A Nb dopant on a Ga site in hexagonal gallium mononitride (+1 charge state with 1 unpaired e⁻) was studied in DFT (PBEsol) (remark: from a small supercell, whose images affect the defect strongly; sensitive to a small gap between the defect's levels), where its Nb–N stretching force constant for the nearest N atom equals 13.6 eV/Å², its bond-stretching force constant between niobium and each of its 2nd to 3rd closest nitrogen atoms equals 11.4 eV/Å² and its bond-stretching force constant k between Nb and its 4th closest N atom equals 10.5 eV/Å².